Simulation summary

Q: What does HSE06 give for BaCaHf₂O₆ (Imm2, orthorhombic)?
A: The calculated widest gap near the Fermi level is 5.697 eV and the calculated gap between filled and empty levels is 5.697 eV.

Task: estimate the r2SCAN+SOC result for Ca₂LaN₂ (112̄0) (R3̄m, rhombohedral) (3.7-Å-thick slab).
Answer: density of states within about 0.2 eV of the Fermi level 0.242 states/eV per atom